Simulation summary

r2SCAN meta-GGA gives Ir-193 Moessbauer spectrometry of Pt2IrLa6N [P21/c] a quadrupole splitting (Ir) of 1.17 mm/s, a field gradient Vzz (Ir) of 6.96 ×10²¹ V/m² and a field gradient's asymmetry (Ir) of 0.76.